First-principles data

HISS+SOC gives YPtSi (Pnma) a density of states within about 0.4 eV of the Fermi level of 0.291 states/eV per atom.
HSE06+D3(BJ) predicts that a Lu dopant on a Hf site (LuHf) in monoclinic ordered Hf0.5Ti0.5Te2 (P2/m, No. 10) (1/4 substitution) has a density of states within about 0.4 eV of the Fermi level of 0.181 states/eV per atom.